CCSD(T) with measured sublimation enthalpies predicts that the reaction 1/2 [Cu(Me-amd)]2(g) + 1/2 AlI3(g) → Cu(s) + 1/2 AlI(g) + CH3CHNCH3(g) + HCN(g) + HI(g) (Me-amd: N,N'-dimethylacetamidinate) has a ΔrH(298 K) of 3.03 eV.
HSE06 ΔSCF gives a Ga atom (bonded to 3 N at 2.17 to 2.27 Å; 0.0 Å from the defect's centre; 0.2 Å into the Al0.25Ga0.75N from the interface at the metal face (0001) of Al0.25Ga0.75N) at a Ga dangling bond (backed by three N) (charge -1; 0.2 Å into the Al0.25Ga0.75N from the interface at the metal face (0001) of Al0.25Ga0.75N) in a stack of SiO2 on polar-face Al0.25Ga0.75N (remark: atoms' shifts narrowly missed their lab check; one small model of the interface) a Ga 2p BE shift (reference: mean line position inside defect-free Al0.25Ga0.75N) of -1.82 eV.
r2SCAN meta-GGA predicts that an In atom (bonded to 5 O; 3.65 Å from the defect) at an O vacancy holding one H (charge -1; as H on metal; the missing O was bonded to 3 In and 1 Zn; nearest metals In at 1.9 Å, In at 2.1 Å, In at 2.6 Å, Zn at 2.7 Å and In at 2.9 Å) in amorphous oxide of In and Zn in the atomic ratio 2:1 (remark: not checked against measurements; a learned potential made the glass; it may ionize in a larger cell; metals trap two of the electrons, and in HSE06 such forms are almost never as stable as charge +1; without the cell's charged background, about 0.2 eV higher per unit of positive charge; with the core hole its sign may differ) has an initial-state chemical shift of the In 1s binding energy from its mean in the defect-free film of 0.05 eV and a ΔEB(In 1s, initial state) with respect to the same site in the defect-free cell of 0.04 eV.
PBEsol on HSE06 geometries predicts that the Ta_Hf-H_i complex in HfZrO4 (Pc, #7) (polar orthorhombic phase, Hf and Zr in alternate (001) planes, charge -1, spin 1/2, about C1 symmetry, nucleus: Hf with 7 O at 2.09 to 2.33 Å and 1 H at 2.44 Å, 3.43 Å from the atom with the most spin) (remark: hardly checked against measurements for such a metal; the isotropic part lacks core polarization) has an isotropic hyperfine coupling constant of ¹⁷⁷Hf of 5.28 MHz and an axial part (A∥ − A_iso)/2 of the ¹⁷⁷Hf hyperfine tensor of 2.50 MHz.
r2SCAN meta-GGA predicts that an In atom (neighbours O at 2.09, 2.11, 2.12, 2.16, 2.19 and 2.29 Å; nearest metal Zn at 3.25 Å; 2.58 Å from the defect) at interstitial H (charge +1; as a hydroxyl; nearest metals In at 2.6 Å, In at 2.6 Å, In at 2.6 Å, Ga at 2.7 Å and In at 2.8 Å) in amorphous indium gallium zinc oxide with an atomic ratio of In:Ga:Zn = 3:1:1 (remark: such values missed their lab check, which had only other elements; a learned potential made the glass; includes a lasting rearrangement of the glass) has a C_Q (e²qQ/h) of ¹¹⁵In of -146 MHz and an EFG asymmetry parameter η of 0.67.
DD-PBE0 on HSE06 geometries predicts that the Ga_Si-Mn_i complex in diamond cubic Si (charge +1, spin 5/2, about C3v symmetry, nucleus: Si with 4 Si at 2.36 to 2.42 Å and 1 Mn at 2.82 Å, 2.82 Å from the atom with the most spin, mean of 3 alike) (remark: the isotropic part lacks core polarization) has an A_iso(²⁹Si) of -4.09 MHz and a b(²⁹Si) (A∥ = a + 2b) of -0.99 MHz.
PBEsol on r2SCAN+rVV10 geometries gives an antipolar Pbca ZrO2 (001) slab in vacuum (6 cation layers) (indices based on a 10.1 × 5.3 × 5.1 Å cell, adsorbate-free, 1 Ti on the Zr sublattice per 53 Å² cell, dopants at surface cation sites) (remark: not checked against measurements) an E_sol (from rutile TiO2, releasing m-ZrO2) of -0.429 eV per Ti and a vacuum-level offset of the doped film minus that of the undoped film (dopant-side face relative to the opposite face) of 0.17 eV.
r2SCAN meta-GGA gives an O atom (bonded to 1 Ga and 3 Zn; 2.80 Å from the defect) at an O vacancy with one H 2.4 Å away (charge -1; as H on metal; the missing O was bonded to 4 Zn; the metals nearest to the vacant site are Zn at 1.6 Å, Zn at 1.6 Å, Zn at 1.8 Å, Zn at 2.3 Å and Zn at 3.2 Å) in amorphous Ga-Zn oxide (Ga:Zn = 1:5) (remark: such values missed their lab check; a learned potential made the glass; the structure isn't a minimum in HSE06; it may ionize in a larger cell; metals trap two of the electrons, and in HSE06 such forms are almost never as stable as charge +1; the sign means little, as η is near 1) a C_Q(¹⁷O) of -2.74 MHz and an EFG asymmetry parameter η of 0.94.